Simulation summary

According to r2SCAN+rVV10, a surface F atom (bonded to Hf; 0.5 Å below the adsorbate-free surface's top heavy atom) beside intact adsorbed hexafluoroacetylacetone (enol) on F-terminated m-HfO2(-111) (18.3 F nm⁻²) (coverage 0.76 per nm²) (remark: the surface is metastable, as it has a lower form; a bond of the surface opens) has a bond length F-Hf of 1.92 Å.